DFT results

- hexagonal FeCu in P6̄m2, #187, (101̄0)-plane biaxial strain: -1%: MACE-MPA-0 (machine-learned potential) mean atomic volume 11.8 Å³/atom